Simulation summary

rev-vdW-DF2 gives P in place of one Ru atom 3.0 Å below the Ru(10-10) surface (remark: this method missed its lab check on pure metals) a substitution energy (P taken from gaseous PH3 minus 3/2 H2, Ru returned to solid Ru) of 0.49 eV and a segregation energy (from the like site 4.6 Å deep, negative if this site is favored) of 0.19 eV.
BEEF-vdW on rescaled rev-vdW-DF2 geometries predicts that Ge in place of one Si atom 2.8 Å below the Si/Ti-terminated C54-TiSi2(131) surface (axes a < b < c) (remark: the same calculation in rev-vdW-DF2 missed its lab check on pure metals) has a substitution energy (Ge taken from solid Ge, Si returned to solid Si) of 0.44 eV and a segregation energy (from the like site 4.6 Å deep, negative if this site is favored) of 0.06 eV.
rev-vdW-DF2 predicts that I_Si in ZrSi₂(021) (Si termination, depth 5.6 Å) (axes c < a < b) (remark: this method missed its lab check on pure metals) has a substitution energy (I taken from gaseous HI minus ½ H2, Si returned to solid Si) of 2.79 eV.
RPBE on rescaled rev-vdW-DF2 geometries predicts that C_Rh in the first atomic plane of stepped Rh(211) (C shifts off the site during geometry optimization) (remark: the same calculation in rev-vdW-DF2 missed its lab check on pure metals) has a substitution energy (C taken from gaseous CH4 minus 2 H2, Rh returned to solid Rh) of 1.66 eV and a segregation energy (from the like site 4.5 Å deep, negative if this site is favored) of -1.89 eV.
RPBE on rescaled rev-vdW-DF2 geometries predicts that a single chlorine atom substituted into the iridium lattice 4.4 Å beneath the (111) face (remark: the same calculation in rev-vdW-DF2 missed its lab check on pure metals) has a substitution energy (Cl taken from gaseous HCl minus ½ H2, Ir returned to solid Ir) of 5.44 eV.
RPBE on r2SCAN geometries predicts that Mg on Ta's site in amorphous Ta4N5 (mean over sites) (remark: not checked against measurements; a learned potential made the glass) has a substitution energy (against bulk Mg and bulk Ta) of 0.17 eV.
BEEF-vdW on rescaled rev-vdW-DF2 geometries predicts that Si_Al in RuAl(100) (Al termination, depth 5.8 Å) (remark: the same calculation in rev-vdW-DF2 missed its lab check on pure metals) has a substitution energy (Si taken from solid Si, Al returned to solid Al) of -0.33 eV.
rev-vdW-DF2 gives Zn in place of one Ni atom 2.0 Å below the ferromagnetic Ni(111) surface (remark: this method missed its lab check on pure metals) a substitution energy (Zn taken from solid Zn, Ni returned to ferromagnetic solid Ni) of -0.46 eV and a segregation energy (from the like site 4.0 Å deep, negative if this site is favored) of -0.07 eV.
r2SCAN+rVV10 on rescaled rev-vdW-DF2 geometries predicts that Mo/Si-terminated tetragonal MoSi₂(110) with one Si atom 2.3 Å below the surface replaced by Br (remark: the same calculation in rev-vdW-DF2 missed its lab check on pure metals) has a substitution energy (Br taken from gaseous HBr minus ½ H2, Si returned to solid Si) of 4.16 eV and a segregation energy (from the like site 4.5 Å deep, negative if this site is favored) of -0.28 eV.
rev-vdW-DF2 predicts that the I_Cu defect 4.1 Å below the Cu(111) surface (remark: this method missed its lab check on pure metals) has a substitution energy (I taken from gaseous HI minus ½ H2, Cu returned to solid Cu) of 2.41 eV.
rev-vdW-DF2 gives Ti replacing one Si atom at a depth of 3.1 Å in Ni-terminated δ-Ni₂Si(100) (b < a < c setting) (remark: this method missed its lab check on pure metals; the clean slab may be magnetic) a substitution energy (Ti taken from solid Ti, Si returned to solid Si) of 0.60 eV.
BEEF-vdW on rescaled rev-vdW-DF2 geometries gives stepped Mo(321) with one Mo atom at a depth of 4.0 Å replaced by Ge (remark: the same calculation in rev-vdW-DF2 missed its lab check on pure metals) a substitution energy (Ge taken from solid Ge, Mo returned to solid Mo) of 0.16 eV.
RPBE on rescaled rev-vdW-DF2 geometries predicts that Ni in place of one Al atom 4.9 Å below the Al/Sc-terminated Al3Sc(111) surface (remark: the same calculation in rev-vdW-DF2 missed its lab check on pure metals) has a substitution energy (Ni taken from ferromagnetic solid Ni, Al returned to solid Al) of -0.03 eV.
rev-vdW-DF2 gives a single C_Al defect 4.7 Å beneath the Al-terminated (001) surface of θ-CuAl₂ (C shifts off the site during geometry optimization) (remark: this method missed its lab check on pure metals) a substitution energy (C taken from gaseous CH4 minus 2 H2, Al returned to solid Al) of 3.50 eV.
rev-vdW-DF2 gives substitutional Cl at the Rh site 4.3 Å below the Al/Rh-terminated RhAl(110) surface (remark: this method missed its lab check on pure metals) a substitution energy (Cl taken from gaseous HCl minus ½ H2, Rh returned to solid Rh) of 5.25 eV.
BEEF-vdW on rescaled rev-vdW-DF2 geometries gives F_Si in CoSi₂(111) (Si termination, depth 6.1 Å) (remark: the same calculation in rev-vdW-DF2 missed its lab check on pure metals; the thin clean slab is slightly more stable with its upper planes slid) a substitution energy (F taken from gaseous HF minus ½ H2, Si returned to solid Si) of 2.78 eV.